| Formula | Symmetry | Method | Result |
|---|---|---|---|
| CH6N6O5 | P-1 | r²SCAN+rVV10 | mean atoms-in-molecules (AIM) basin volume for C 4.3 Å³; mean atoms-in-molecules (AIM) basin volume for H 2.3 Å³; mean atoms-in-molecules (AIM) basin volume for O 14.3 Å³; mean atoms-in-molecules (AIM) basin volume for N 10.4 Å³ |
| HfZrCSe | P-3m1 | DFT-r2SCAN | Fermi-level density of states g(E_F) in the presence of SOC 0.17 per eV per atom |
| K2RuW3O12 | R-3m | DFT-HSE06 | calculated smallest valence-to-conduction band separation at the same k-point 1.68 eV |
| ErPdCu4 | F-43m | DFT-r2SCAN | N_5d(E_F) of Er in states/(eV·Er atom) 1.35; N_4d(E_F) of Pd in states/(eV·Pd atom) 0.14; N_3d(E_F) of Cu in states/(eV·Cu atom) 0.17 |